Compound & Space group & Functional & Computed smallest direct gap [eV] \\
\hline
AlOCl & Pmmn & r2SCANh & 7.71 \\